Simulation summary

We ran DFT-HSE06 on a N substitutional on O (N_O) in polar orthorhombic ZrO2 (substitutional site 4a, first coordination shell 3 × Zr and 1 × O, average site-to-neighbour distance 2.23 Å) (remark: a charge may not be stable; not checked against measurements) and found that its 0–0 transition energy for electron capture starting from charge state 0 is 3.36 eV, its reorganisation energy λ for electron capture by a centre of charge 0 is 1.21 eV, its average phonon energy ⟨ħω⟩ for electron trapping at a defect of charge 0 is 55 meV, its lower bound on the HR factor for electron capture at charge 0 is 22.0, its classical CC-diagram barrier to nonradiative electron trapping by a defect of charge 0 is 0.95 eV and its emission maximum assuming radiative electron capture by a center of charge 0 is 2.15 eV.